Computed values

compound	space group	case	theory	remark	result	lab value
HfNb<sub>2</sub>MoC<sub>4</sub>	C2/m	-	r2SCAN meta-GGA	-	lattice constant a 10.50 Å; lattice constant b 3.166 Å; lattice constant c 5.513 Å; density 9.354 g/cm³; mean distance to the nearest neighbour 2.214 Å; β of the conventional cell 100.0 °	-
PtNb<sub>2</sub>S<sub>6</sub>	-	two-dimensional crystal	MS-B86bl	doubtful	work function 5.50 eV	-
Y<sub>3</sub>Sc<sub>7</sub>(010) slab	C2/m	9.4 Å thick film	r2SCAN+rVV10	-	work function 2.88 eV	-
RbFeSe<sub>2</sub>	C2/c	Vac<sub>Fe</sub> (q = 0), 32-site supercell	HSE06 hybrid DFT	-	calculated widest gap near the Fermi level 0.573 eV; calculated gap between filled and empty levels 0.229 eV; net spin moment of the cell 4 μB; largest spin moment on one atom 3.704 μB	-
MnFe	R-3m	-	OFR2	-	net moment 0.69 μB per atom	-
MnRhP(010) slab	Pnma	7.2 Å thick film	DFT (PBEsol)	-	work function 4.60 eV	-
Ca<sub>2</sub>Ga<sub>2</sub>O<sub>5</sub>	Ima2	C<sub>O</sub> (4-fold site), substituted fraction x = 1/20	DFT-LDA	-	net spin moment of the cell 2 μB; largest spin moment on one atom 1.245 μB	-
TiSi	Cmmm	-	r2SCAN meta-GGA	doubtful: a label or description may not fit the structure that was computed	lattice constant a 3.651 Å; lattice constant b 4.144 Å; lattice constant c 3.808 Å; density 4.378 g/cm³; mean distance to the nearest neighbour 2.638 Å; shortest distance between two atoms 2.638 Å	TiSi (Pnma): density 4.32 g/cm³ (X-ray)
BiAuF<sub>6</sub>	Immm	-	DFT (PBEsol)	-	volume 20.1 Å³ per atom	-
K<sub>3</sub>H<sub>2</sub>GeNO<sub>3</sub>	P-1	Sb<sub>Ge</sub>, substituted fraction x = 1/4	r2SCAN+D3(BJ)	-	net spin moment of the cell 1 μB; largest spin moment on one atom 0.214 μB	-
ordered MoS<sub>0.75</sub>Se<sub>0.25</sub>Te	P3m1	Sb<sub>Te</sub> (site 1 of 4), substituted fraction x = 1/12	r2SCAN+rVV10	-	substitution energy 0.99 eV	-
CaPt<sub>2</sub>Ga<sub>2</sub>	I4/mmm	-	MS-B86bl	doubtful: it includes the strain energy of another functional's geometry	energy of formation -0.84 eV per atom	-
Ag<sub>2</sub>FeSnSeS<sub>3</sub>	Pmn2<sub>1</sub>	-	r2SCAN meta-GGA	not the ground state	largest spin moment on one atom 3.329 μB	-
In2GaP2Sb	I-4m2	Cd substituting for In, 1 in 10	MACE-MPA-0 (machine-learned potential)	-	substitution energy 0.02 eV	-
MoCo<sub>2</sub>Al(110) slab	P4/mmm	3.8 Å thick film	r2SCAN meta-GGA	-	calculated band gap 0.00 eV	-
Bi<sub>4</sub>Sb<sub>2</sub>SeTe<sub>8</sub>	P3m1	-	LDA (VWN)	-	calculated widest gap near the Fermi level 0.250 eV; calculated gap between filled and empty levels 0.250 eV	-
Ba<sub>2</sub>TaO<sub>4</sub>	I4/mmm	-	DFT (PBEsol)	-	lattice constant a 4.063 Å; lattice constant c 13.28 Å	-
ordered TiVGe<sub>0.5</sub>Si<sub>0.5</sub>	P4mm	Va<sub>Ti</sub> (q = 0) (next to 1 Ge and 4 Si), relative to the pure elements, supercell of 24 atoms	optB88-vdW	doubtful: it includes the strain energy of another functional's geometry	defect formation energy 3.67 eV	-
LaSc2In3	P4/mmm	-	HSE06 hybrid DFT	-	calculated band gap 0.00 eV	-
MgPd<sub>6</sub>Ag<sub>5</sub>(010) slab	Cmmm	12.0 Å thick film	r2SCAN meta-GGA	-	surface energy 1.29 J/m²	-
Al<sub>3</sub>B<sub>5</sub>N<sub>5</sub>P<sub>3</sub>	Cm	two-dimensional crystal, thickness 1 layer	rVV10	-	mean electron mass 0.69 electron masses	-
NbTi<sub>3</sub>O<sub>8</sub>	Cm	Vac<sub>O</sub> (q = 0) (site 3 of 8), 36-site supercell	DFT (PBEsol)	-	density of states within about 0.4 eV of the Fermi level 0.478 states/eV per atom	-
ordered Ti<sub>2</sub>ZnAl<sub>1.5</sub>Ga<sub>1.5</sub>	Cm	-	HSE06 hybrid DFT	-	energy of formation -0.46 eV per atom	-
Y<sub>2</sub>RhPt<sub>5</sub>	Pbam	Vac<sub>Pt</sub> (q = 0) (site 2 of 3), 32-site supercell	BLYP	-	density of states within about 0.4 eV of the Fermi level 0.770 states/eV per atom	-